Simulation summary

Formula; Space group; Functional; Remark; Formation energy with spin-orbit coupling [eV/atom]
TmPaGe2O8; I-4m2; r²SCAN; 4f levels left out; -2.924